Simulation summary

Formula & Space group & Method & Magnetization M [μ_B/atom] \\
\hline
Hf2Rh & I4/mcm & r2SCAN+rVV10 & 0.00 \\
Ag3GaTe2I2 & P-4m2 & r2SCAN+rVV10 & 0.00 \\
Sr2Ca2SnS5 & C2/m & r²SCAN & 0.00 \\
Sr4Ca3Nb8O24 & Pm & r²SCAN & 0.00 \\
ZrI & R-3m & r2SCAN+rVV10 & 0.00 \\
Ta3In & Pm-3n & r²SCAN & 0.00 \\
Rb2CuRhF6 & Fm-3m & r2SCAN+rVV10 & 0.00 \\
ZrCl4 & P21/c & r2SCAN+rVV10 & 0.00 \\
Zr2NiPt5 & P4/mmm & r²SCAN & 0.00 \\
Mg2Ti3O8 & C2/m & r²SCAN & 0.00 \\
YOF & P-3m1 & r2SCAN+D4 & 0.00 \\
Li2B2S5 & Cmcm & r²SCAN & 0.00 \\